vdW-DF-C09 predicts that a LaYAuZn(110) slab [P4mm] (film thickness 5.1 Å) (remark: doubtful) has a density of states within about 0.2 eV of the Fermi level of 1.245 states/eV per atom.